Calculated properties

compound; theory; remark; log10 k_des (s⁻¹) at 200 °C; log10 k_des (s⁻¹) at 300 °C; log10 k_des (s⁻¹) at 400 °C
Al(CH3)2Cl adsorbed on Al/Ru-terminated RuAl(110); detailed balance with unit sticking on r²SCAN+rVV10//rev-vdW-DF2; "the same calculation in rev-vdW-DF2 missed its lab check on binding energies; some starts fell apart, so it may be short-lived; the slab's lower magnetic state isn't used"; -5.3; -1.3; 1.5
CH3N(CH3)CH2CH2NCH2/Ni2Al3(10-11) (Al-terminated); detailed balance with unit sticking on RPBE//rev-vdW-DF2; the same calculation in rev-vdW-DF2 missed its lab check on binding energies; 2.7; 5.7; 7.8
CH3CH2CH2N(CH3)CH3 adsorbed on Al/Cu-terminated θ-CuAl2(101); detailed balance with unit sticking on rev-vdW-DF2; this method missed its lab check on binding energies; 6.1; 8.0; 9.4